First-principles data

rev-vdW-DF2//r²SCAN+rVV10 run on NH₂/NH-terminated β-Si₃N₄(0001) (6.0 NH₂/nm², 6.0 NH/nm²), etch step (*N)SiF3 + SF4(g) → *N(SF3) + SiF4(g) (SF4 breaking the last Si-N back bond; once the site has reacted with 2 HF; the site also has a dative bond), 1.50 nm² cell (remark: not checked against measurements; the reference surface relaxed to a lower form) finished: adsorption energy before reaction (negative if bound) = -0.59 eV, reaction energy (from the separated reactants to the separated products, at the best site found) = -0.80 eV
rev-vdW-DF2//r²SCAN+rVV10 run on α-cristobalite SiO₂(101) surface with a single-silanol density of 4.9 nm⁻², reaction O-Cu(hfac)* + HCOOH → O-Cu(O2CH)* + Hhfac (co-reactant's ligand exchange; following O-H* + Cu(hfac)2 → O-Cu(hfac)* + Hhfac; the grafted Cu is bonded to one O of the surface), 1.63 nm² cell (remark: not checked against measurements) finished: adsorption energy before reaction (negative if bound) = -0.99 eV, reaction energy (from the separated reactants to the separated products) = 0.82 eV, reaction energy (from the separated reactants to the separated products, at the best site found) = 0.46 eV, reaction energy (from the separated reactants to the adsorbed products, before desorption) = 0.00 eV, desorption energy of the gaseous product = 0.82 eV
RPBE//r²SCAN+rVV10 run on (2×1)-reconstructed Ge(100) surface with each dimer atom capped by a single H, etch step (*Ge)2(*GeH)GeBr + HBr(g) → (*Ge)2GeBr2 + *GeH2 (HBr breaking the Ge-Ge dimer bond), 1.28 nm² cell (remark: not checked against measurements) finished: adsorption energy before reaction (negative if bound) = 0.05 eV, reaction energy (from the separated reactants to the product) = 0.67 eV, reaction energy (from the separated reactants to the product, at the best site found) = 0.34 eV
r²SCAN+rVV10 run on (2×1)-reconstructed Si(100) surface with each dimer atom capped by a single I, etch step (*Si)2(*SiI)SiI + NH3(g) → (*Si)2(*SiI)Si(NH2) + HI(g) (NH3 replacing I), 1.18 nm² cell (remark: not checked against measurements; includes the strain of a crowded layer) finished: adsorption energy before reaction (negative if bound) = -0.15 eV, reaction energy (from the separated reactants to the separated products) = 0.23 eV, reaction energy (from the separated reactants to the adsorbed products, before desorption) = -0.05 eV, desorption energy of the gaseous product = 0.28 eV